Simulation summary

- Lu2CuO4 (space group I4/mmm): r²SCAN+U shear modulus 63 GPa, Young's modulus 168 GPa
- Mn2FeN3 (space group I4/mmm), (0 0 1) face: r2SCAN meta-GGA (remark: on (001), O next to Mn, H to N) energy of H2O's fragments side by side in r2SCAN -0.37 eV
- MgBeO2 (space group I-42d): r2SCAN meta-GGA density 3.00 g/cm³, energy above competing phases 150 meV/atom, cohesive energy 5.62 eV/atom
- ZrZn3 (space group Pm-3m), (2 1 1) face: r2SCAN meta-GGA surface energy 1.63 J/m2
- Ti2TaAl2C2 (space group R-3m), (0001) face, sites: 2: the study of adsorption in the RPA (on RPBE's orbitals and structures) energy of CO on one atom less that at its best other site, in the RPA 0.47 eV
- LaY6MoSi8O28 (space group P1): r2SCAN meta-GGA volume 12.9 Å³/atom
- Ge3Sb4O12 (space group I-43d): r2SCAN meta-GGA energy of formation -1.59 eV/atom
- SrCdHf2O6 (space group R-3), (0001) surface: the study of adsorption in HSE06+D4 (starting from r²SCAN's structures) adsorption energy of F by HSE06+D4 2.26 eV
- LaPdIn (space group P-62m), H_i: r2SCAN meta-GGA binding energy of one added H atom 0.34 eV, volume that one added H atom takes up 3.0 Å³, change of the cell's net moment with one H atom added 0.00 μB
- K6Fe6SnSi17O48 (space group P1): r²SCAN+U shear modulus 22 GPa, Young's modulus 59 GPa
- K2Li2Zn3S5 (space group I-4): HSE06 hybrid DFT calculated band gap 3.71 eV
- RbLi5Mg3V4Si16O48 (space group P-1): r2SCAN meta-GGA shear modulus 24 GPa, Young's modulus 62 GPa
- Zn3BeS4 (space group Pmn21): r²SCAN+rVV10 shear modulus 41 GPa, Young's modulus 107 GPa
- KBiO2 (space group C2/c), against: water: G0W0 from r²SCAN calculated band gap by G0W0 3.44 eV
- TlBa2SbO6 (space group Fm-3m): r2SCAN meta-GGA density 7.75 g/cm³, cohesive energy 4.68 eV/atom
- Fe5Ni3 (space group P4/mmm), (1 1 0) face: r2SCAN meta-GGA surface energy 2.30 J/m2